{"compound": "trigonal AsCaCu", "space_group": "P31m, trigonal", "system": "point defect V_{Ca}^{0}, supercell size: 27 atoms, reference: pure elements", "method": "r2SCAN", "energy of formation [eV]": 3.6}
{"compound": "orthorhombic AuV5", "space_group": "Cmmm, orthorhombic", "system": "neutral vanadium-on-gold antisite defect, 24-atom host supercell, Au-rich regime", "method": "PET-MAD-S 1.6 (machine-learned potential)", "energy of formation [eV]": -0.1}